[r2SCAN] O_i in low-density a-InGaZnO4 (ρ = 4.75 g/cm³), where the defect of charge 0 is a peroxide species, first O coordinated to Ga at 1.89 Å and In at 2.15 Å, second to Zn at 2.05 Å and In at 2.22 Å (remark: a learned potential made the glass; not checked against measurements, and a related check on crystals missed; a single hole may be bound too weakly; one site in one model; includes a lasting rearrangement of the glass; a lower form of another sort isn't counted): effective correlation energy U = -0.46 eV